Calculated properties

With r²SCAN on r²SCAN+rVV10 geometries, we obtain for a C atom (in C2H4Al; bonded to 2 H, C and Al; one of 2 alike) of the adsorbed product of the step O-AlEt2* → O-Al(CH2CH2)* + C2H6 (earlier: AlEt3 monomer binds at O-H and loses Et as C2H6) on SiO₂(101) (α-cristobalite, single SiOH: 4.9 nm⁻²) (0.61 nm⁻² coverage) (remark: the product may have lower forms) a Q_Bader of C (ground state) of -0.64 e, a final-state Bader charge of C, including the core-hole charge of -1.28 e, an adsorbate Bader electron gain in the core-hole state (overstates charge transfer) of 0.14 and an initial-state C 1s CLS range over like atoms (max − min) of 0.20 eV.